{"formula": "Ca3GaO", "sg": "Pm-3m", "case": "+1.6% biaxial strain in the (001) plane", "xc": "HSEsol", "remark": "doubtful: the k-mesh, or the interpolation on it, may be too coarse; without LO-TO splitting", "highest-frequency Γ mode without LO–TO splitting [1/cm]": 322}
{"formula": "CaB2HfO6", "sg": "R-3c", "case": "-1.2% biaxial strain in the (0001) plane", "xc": "r²SCAN", "static k value": 10.2}
{"formula": "Sr5MgS6", "sg": "C2/m", "case": "on the lattice of Ca5MgS6", "xc": "r²SCAN", "static k value": 9.9}
{"formula": "Ni3AgAu2In6", "sg": "R-3", "xc": "PET-OMat-S (machine-learned potential)", "bulk modulus [GPa]": 73}
{"formula": "Zr3RhIn3Ge2", "sg": "P-62m", "xc": "r²SCAN+SOC", "theoretical bandgap [eV]": 0.00}
{"formula": "YLuGe2O7", "sg": "C2", "xc": "LDA", "remark": "doubtful: the cells may differ in a second way, such as a distortion that only some of them made, so their differences needn't come from the stated change", "average high-frequency dielectric constant": 3.545}
{"formula": "YAlAs2", "sg": "P3m1", "xc": "MACE-MPA-0 (machine-learned potential)", "E_form [eV atom⁻¹]": -0.63}
{"formula": "Pb2AlTaO6", "sg": "P4/mmm", "xc": "PBEsol", "elastic stiffness c13 [GPa]": 118.1, "elastic stiffness c33 [GPa]": 300.6, "elastic stiffness c44 [GPa]": 108.7, "isotropic Poisson ratio (VRH)": 0.258, "polycrystalline P-wave velocity [km s⁻¹]": 5.866, "polycrystalline shear wave velocity [km s⁻¹]": 3.349}
{"formula": "Sr4ZnAu", "sg": "P4/mmm", "xc": "LDA", "average volume per atom [Å^3/atom]": 34.6}
{"formula": "CaN2Cl2", "sg": "C2/m", "case": "+2.4% biaxial strain in the (001) plane", "xc": "HSE06+D3", "remark": "doubtful: two programs disagree under rVV10", "c lattice constant [Å]": 9.010, "minimum first-shell coordination distance d_min of N [Å]": 1.102, "maximum first-shell bond length around nitrogen [Å]": 1.102}
{"formula": "Sn4PbGeS2Te4", "sg": "Cm", "xc": "r²SCAN0", "remark": "doubtful", "theoretical smallest valence-to-conduction band gap at the same k-point [eV]": 0.927}
{"formula": "Fr2MoOBr5", "sg": "I4mm", "xc": "r²SCAN", "magnetic moment per atom [μB/atom]": 0.11}
{"formula": "MoSi2-type Au2Al", "case": "+2% biaxial strain in the (110) plane", "xc": "r²SCAN+SOC", "average volume per atom [Å^3/atom]": 16.5}
{"formula": "AlTe", "sg": "Fm-3m", "xc": "PBEsol+D3(BJ)", "density of electronic states g(E) within roughly 0.4 eV on either side of the Fermi level [states/eV per atom]": 0.373}
{"formula": "In2BAlSb4", "sg": "Pm", "xc": "PBEsol", "lowest optical-branch frequency at the BZ center (negative for an imaginary mode) [1/cm]": 17.90}
{"formula": "RbK2Br3", "sg": "P-3m1", "xc": "evGW@r²SCAN", "theoretical bandgap [eV]": 7.88}